Formula  System  Method  Remark  Result
dmap release from adsorbed SiCl<sub>3</sub>OCH(CH<sub>2</sub>N(CH<sub>3</sub>)<sub>2</sub>)(CH<sub>3</sub>) to give adsorbed dmap and adsorbed SiCl<sub>3</sub> on Ni/Si-terminated NiSi(010) (axes b < a < c)  dmap: 1-dimethylamino-2-propoxide  RPBE//rev-vdW-DF2  the surface itself rearranges; it probably has a faster way to split; may include a sideways shift of the top layer, which this method favours; only an estimate, as no saddle converged  transition-state energy relative to the adsorbed reactant 1.40 eV
the reaction Ir(Me-amd)(CO)* → Ir(Me-amd)* + CO* on Si-terminated IrSi(011) (axes b < a < c) precovered with 15.3 Si per nm²  1.57 nm² cell, Me-amd: N,N'-dimethylacetamidinate  rev-vdW-DF2  this method missed its lab check on clean surfaces' barriers; the surface itself rearranges; the layer is metastable  transition-state energy relative to the adsorbed reactant 0.95 eV; ΔE<sub>a</sub>,app (covered − clean), with gas-phase reference states -0.81 eV
surface step Ni(CO)<sub>4</sub>(ads) → Ni(CO)<sub>3</sub>(ads) + CO(ads) on Al/Ni-terminated NiAl(110) with a preadsorbed CO coverage of 4.3 nm⁻²  lateral cell area: 0.94 nm²  RPBE//rev-vdW-DF2  an adsorbed state may be short-lived; it may split as it lands; the reactant is unbound in this method, so this means little  transition-state energy relative to the adsorbed reactant 0.01 eV
reaction Ru(acac)2(CO)2* → Ru(CH3C(O)CHC(CH2)O)(acac)(CO)2* + H* on Ru(10-15) precovered with 8.9 H per nm²  1.69 nm² cell, acac: acetylacetonate  rev-vdW-DF2  this method missed its lab check on clean surfaces' barriers  transition-state energy relative to the adsorbed reactant 0.61 eV
Ir(hfac)(CO)<sub>2</sub>* → Ir(CF<sub>3</sub>C(O)CC(CF<sub>3</sub>)O)(CO)<sub>2</sub>* + H* on Ir(111) + 4.3 C<sub>2</sub>H<sub>5</sub>/nm²  1.61 nm² cell, hfac: hexafluoroacetylacetonate  rev-vdW-DF2  this method missed its lab check on clean surfaces' barriers; the barrier may be too high, as the path starts above the reactants' lowest state  transition-state energy relative to the adsorbed reactant 1.55 eV; ΔE<sub>a</sub>,app (covered − clean), with gas-phase reference states 1.57 eV
O loss from MoO<sub>2</sub>* to form MoO* and O* on the Si-terminated (112) facet of tetragonal-phase MoSi<sub>2</sub> already carrying 16.9 Si adatoms per nm²  lateral cell area: 1.24 nm²  rev-vdW-DF2  this method missed its lab check on clean surfaces' barriers; the surface itself rearranges; the layer rearranges into a lower form than its reference; the layer has a lower arrangement that the search missed; the barrier may be far too high, as the path may not begin at the reactant's lowest pose; the saddle has no imaginary mode on a rigid slab; counts from the reactant's rearranged layer  transition-state energy relative to the adsorbed reactant 0.32 eV; reverse barrier referenced to the products adsorbed separately 0.36 eV
SiH<sub>3</sub>N(CH<sub>3</sub>)<sub>2</sub>(ads) → SiH<sub>2</sub>N(CH<sub>3</sub>)<sub>2</sub>(ads) + H(ads) on TiSi<sub>2</sub>(111) (C54 phase, Si termination, Si precoverage 8.8 nm⁻²)  lateral cell area: 1.36 nm²  rev-vdW-DF2  this method missed its lab check on clean surfaces' barriers  transition-state energy relative to the adsorbed reactant 0.67 eV; reverse barrier referenced to the products adsorbed separately 0.91 eV; TS energy vs. gas-phase reactant -0.21 eV
the reaction Rh(hfac)(CO)2* → Rh(CO)2* + hfac* on Rh(111) precovered with 15.9 Zn per nm²  1.57 nm² cell, hfac: hexafluoroacetylacetonate  r2SCAN+rVV10//rev-vdW-DF2  the same calculation in rev-vdW-DF2 missed its lab check on clean surfaces' barriers; the slab's lower magnetic state isn't used  transition-state energy relative to the adsorbed reactant 0.41 eV; TS energy vs. gas-phase reactant -1.16 eV; ΔE<sub>a</sub>,app (covered − clean), with gas-phase reference states 2.21 eV